Calculated properties

At the r²SCAN level, L10 TiGa (#123) shows a work of adhesion to Cu(001) by r2SCAN of 2.51 J/m², an energy of the interface with Cu(001) by r2SCAN of 0.82 J/m² and a wetting ratio with Cu(001) by r2SCAN of 0.72. According to r2SCAN+rVV10, a film of AgCu2PS4(010) on tetragonal PbTiO3(100) has a work of separation of 0.555 J/m², a shortest distance across of 1.97 Å and an interface dipole of 0.394 eV. According to r2SCAN+rVV10, a film of Ca2Ga2O5(010) on cubic ZnS(110) has a work of separation of 1.22 J/m², a shortest distance across of 1.96 Å and an interface dipole of -0.819 eV. At the r2SCAN+rVV10 level, Ba2CaP2 (#63) shows an energy of formation of -1.28 eV per atom.